DFT results

Task: estimate the one-shot HSE06 on r2SCAN+rVV10 orbitals and geometries result for a free-standing (001) film of 12 cation layers cut from tetragonal (P42/nmc) ZrO2 (indexed on a 3.6 × 3.6 × 5.2 Å cell, bare) (remark: not checked against measurements; the k-mesh can miss a band edge).
Answer: electron affinity from the bulk CBM, averaged over both surfaces 3.09 eV